According to GGA-PBEsol, beta-trisilicon tetranitride (6h N site) has an on-site force constant of N along the softest direction of 7.8 eV/Å², a N self-force constant in the principal direction of intermediate stiffness of 33.8 eV/Å² and an on-site IFC of N (stiffest axis) of 39.6 eV/Å².
At the r²SCAN level, a N dopant on an O site in monoclinic gallium sesquioxide (threefold (two tetrahedral Ga neighbors) O site, neutral, 1 unpaired electron) shows an on-site force constant of N along the softest direction of 6.0 eV/Å², a N self-force constant in the principal direction of intermediate stiffness of 24.4 eV/Å² and an on-site IFC of N (stiffest axis) of 25.4 eV/Å².
According to GGA-PBEsol, a N dopant on an O site in rutile germanium(IV) oxide (neutral, 1 unpaired electron) has an on-site force constant of N along the softest direction of 7.8 eV/Å², a N self-force constant in the principal direction of intermediate stiffness of 21.0 eV/Å² and an on-site IFC of N (stiffest axis) of 30.9 eV/Å².
At the HSE level, a N dopant on a P site in zincblende aluminum monophosphide (neutral) shows an on-site IFC of N (isotropic) of 12.6 eV/Å².
At the r²SCAN level, a N interstitial in elemental silicon-I (charge +1) (remark: rough, as an atom is too loosely held to be harmonic) shows an on-site force constant of N along the softest direction of 3.5 eV/Å², a N self-force constant in the principal direction of intermediate stiffness of 26.8 eV/Å² and an on-site IFC of N (stiffest axis) of 30.0 eV/Å².
At the HSE level, a N dopant on an O site in sapphire (aluminum(III) oxide) (charge -1) shows an on-site force constant of N along the softest direction of 16.7 eV/Å², a N self-force constant in the principal direction of intermediate stiffness of 31.2 eV/Å² and an on-site IFC of N (stiffest axis) of 39.0 eV/Å².